Computed values

* LiYMgWN4 in P21/c: r²SCAN bulk modulus B 89 GPa
* Cu3Ge2Sb in P6_3/mmc, #194: r²SCAN shear modulus 31 GPa, Young's modulus 83 GPa
* CdLi3 in Pm-3m, #221: r2SCAN, from the optical spectrum intraband plasma frequency 6.80 eV
* C15 Ir2La: r²SCAN ΔEf -0.78 eV/atom
* La3Sb2Te3 in I4/mmm, #139: r2SCAN+rVV10 ΔEf -1.60 eV/atom
* Sn2NaS4 in Fd-3m, #227: r2SCAN+rVV10 ΔEf -0.64 eV/atom
* Se11S in P2, #3, temperature: 300: r2SCAN+rVV10 κL along the highest-κ direction at room temperature (r2SCAN, BTE) 3.16 W/m-K, isotropic average of the lattice thermal conductivity tensor at room temperature without isotopic disorder (phonon Boltzmann equation, r2SCAN meta-GGA) 1.52 W/m-K, relative weight of four-phonon processes in the scattering of heat-conducting phonons at room temperature (r2SCAN Boltzmann transport) 12.0 %, Λ at κ_cum/κL = 0.5 (r2SCAN phonon BTE, 300 K) 9.6 nm, lattice contribution to the thermal conductivity along a at room temperature (Boltzmann transport, r2SCAN functional) 0.70 W/m-K, κL along b at room temperature (r2SCAN, phonon BTE) 0.64 W/m-K
* AuLi5B6C6 in R-3m, #166: r²SCAN density 4.25 g/cm3, cohesive energy 5.55 eV/atom, total DOS at the Fermi energy 0.014 per eV per atom
* ordered Ge0.75Si0.25 in P-4m2, #115, carriers: holes, level: full, length: 16, thickness: 5, oxide: 1, gates: 2, supply: 0.7, off: -8: PBEsol, with HSE06's band energies channel hole mobility in the transport direction 1860 cm² V⁻¹ s⁻¹
* PmCu2BS4 in I-42m, (211) surface: r²SCAN surface energy 0.64 J/m²
* WTaSi4 in P4/mmm, #123, (211)-oriented surface: r2SCAN+rVV10 surface energy 2.73 J/m²
* PbSr3Se2S2 in P4/mmm, #123: r2SCAN+rVV10 density 5.03 g/cm3, decomposition energy (negative if stable) 18 meV per atom, cohesive energy 4.55 eV/atom
* Cu2Mn in I4/mmm, #139: r²SCAN bulk modulus B 136 GPa
* HgBaKAs in F-43m, #216: r2SCAN+rVV10 V/N 31.4 Å³ per atom
* pentatitanium trisilicide in I4/mcm, #140, spin-orbit: if heavy: isotropic Eliashberg theory in r2SCAN r2SCAN-based isotropic Migdal–Eliashberg critical temperature corrected for spin-orbit interaction where applicable 0.2 K
* Cu2HgGeSeS3 in Cm: HSE computed bandgap energy 0.97 eV
* BC2N in R3m, #160: r²SCAN shear modulus 462 GPa, Young's modulus 1006 GPa [measured: BC2N (cubic (c-BC2N)): shear modulus 238 GPa (polycrystal, nanostructure, nanocrystalline, Brillouin scattering)]
* Ni3Fe3Mn2 in P-4m2, #115: r²SCAN net magnetization 2.34 μB/atom
* NbZrPbTlO6 in R3m, #160: r²SCAN V/N 14.1 Å³ per atom
* Mn6HoGe6 in P6/mmm, #191: r²SCAN V/N 14.5 Å³ per atom
* Sc2O in Pn-3m, #224: r²SCAN ΔEf -1.96 eV/atom
* Ga2ZnLi4 in R-3m, #166: r²SCAN bulk modulus B 43 GPa
* barium pyrocarbonate in C2/c, #15: HSE computed smallest direct gap 6.86 eV, computed Eg^SOC 6.80 eV, density 2.86 g/cm3, decomposition energy (negative if stable) 46 meV per atom
* Ti4LaBa3O12 in Im-3m, #229: r²SCAN net magnetization 0.00 μB/atom